First-principles data

PBE run on Ga₄PAs₂Sb (space group Pm, monoclinic), neutral antimony on the arsenic site (site 1 of 2), (001) biaxial strain ε = -2.4% (indexed on the ordered crystal's axes), 32 atoms per cell finished: mean radial shift ⟨Δr⟩ of the defect's first neighbours (negative if inward) = 0.133 angstrom, displacement d_max of the most displaced host atom = 0.151 angstrom
r2SCAN run on YSc₃AlN₅ (space group Cm, monoclinic), neutral yttrium on the scandium site (site 1 of 3), 30-atom supercell finished: mean radial shift ⟨Δr⟩ of the defect's first neighbours (negative if inward) = 0.069 angstrom, displacement d_max of the most displaced host atom = 0.098 angstrom
PBEsol run on SiGe15 (space group P3m1), neutral Ge vacancy (site 12 of 15), 48-atom cell finished: mean radial shift ⟨Δr⟩ of the defect's first neighbours (negative if inward) = -0.444 angstrom, displacement d_max of the most displaced host atom = 0.450 angstrom
PBE run on Ga₂Al₂N₃As (space group P3m1, trigonal), neutral gallium vacancy (next to 4 N), 32-atom supercell finished: mean radial shift ⟨Δr⟩ of the defect's first neighbours (negative if inward) = 0.006 angstrom, displacement d_max of the most displaced host atom = 0.799 angstrom
PBEsol run on Ga2Al2AsSb3 (space group R3m), neutral Ga vacancy (next to 4 Sb), 32-atom cell finished: mean radial shift ⟨Δr⟩ of the defect's first neighbours (negative if inward) = -0.329 angstrom, displacement d_max of the most displaced host atom = 0.406 angstrom
PBEsol run on YSeH (space group P6̄m2, hexagonal), neutral yttrium vacancy, 24-atom supercell finished: mean radial shift ⟨Δr⟩ of the defect's first neighbours (negative if inward) = 0.055 angstrom, displacement d_max of the most displaced host atom = 0.055 angstrom
PBEsol run on NbMoB4 (space group P6/mmm), neutral Mo vacancy, 24-atom cell finished: mean radial shift ⟨Δr⟩ of the defect's first neighbours (negative if inward) = -0.052 angstrom, displacement d_max of the most displaced host atom = 0.055 angstrom
PBEsol run on TaMo₂B₆ (space group P6/mmm, hexagonal), neutral boron vacancy (site 2 of 2), 36-atom supercell finished: mean radial shift ⟨Δr⟩ of the defect's first neighbours (negative if inward) = -0.024 angstrom, displacement d_max of the most displaced host atom = 0.077 angstrom
PBEsol run on Ti₄BNS₂ (space group P3̄m1, trigonal), neutral titanium vacancy (6-fold site), 32-atom supercell finished: mean radial shift ⟨Δr⟩ of the defect's first neighbours (negative if inward) = -0.031 angstrom, displacement d_max of the most displaced host atom = 0.062 angstrom
PBE run on BaCd₂Sb₂ (space group P3̄m1, trigonal), neutral cadmium vacancy, 30-atom supercell finished: mean radial shift ⟨Δr⟩ of the defect's first neighbours (negative if inward) = -0.039 angstrom, displacement d_max of the most displaced host atom = 0.109 angstrom
PBE run on MoCr₂Si₆ (space group C222, orthorhombic), neutral chromium on the molybdenum site, 36-atom supercell finished: mean radial shift ⟨Δr⟩ of the defect's first neighbours (negative if inward) = -0.042 angstrom, displacement d_max of the most displaced host atom = 0.049 angstrom
PBEsol run on MgZn₇O₈ (space group P3m1, trigonal), neutral oxygen vacancy (site 7 of 8), 48-atom supercell finished: mean radial shift ⟨Δr⟩ of the defect's first neighbours (negative if inward) = -0.232 angstrom, displacement d_max of the most displaced host atom = 0.320 angstrom
PBEsol run on SnPb3Se4 (space group Pm-3m), neutral Sn-on-Se antisite (next to 4 Pb and 2 Sn), 32-atom cell finished: mean radial shift ⟨Δr⟩ of the defect's first neighbours (negative if inward) = 0.043 angstrom, displacement d_max of the most displaced host atom = 0.047 angstrom
PBEsol run on CdZnSn2O6 (space group R3), neutral Sn-on-Cd antisite, 40-atom cell finished: mean radial shift ⟨Δr⟩ of the defect's first neighbours (negative if inward) = 0.002 angstrom, displacement d_max of the most displaced host atom = 0.077 angstrom
r²SCAN+rVV10 run on GeBi2Te4 (space group R3m), neutral Te vacancy (next to 3 Bi and 3 Ge), 28-atom cell finished: mean radial shift ⟨Δr⟩ of the defect's first neighbours (negative if inward) = -0.089 angstrom, displacement d_max of the most displaced host atom = 0.187 angstrom
PBE run on ScFeGe (space group P31m), neutral Ge vacancy (next to 6 Fe and 3 Sc), 27-atom cell finished: mean radial shift ⟨Δr⟩ of the defect's first neighbours (negative if inward) = -0.135 angstrom, displacement d_max of the most displaced host atom = 0.442 angstrom